Calculations on CaCu2Au4 [I4/mmm, no. 139] with DFT (r2SCAN) yield a Cu 3d orbital occupancy per atom of 9.8, a mean energy of the filled copper 3d states measured from the Fermi level of -2.41 eV, an Au 5d orbital occupancy per atom of 9.8 and a mean energy of the filled gold 5d states measured from the Fermi level of -4.65 eV.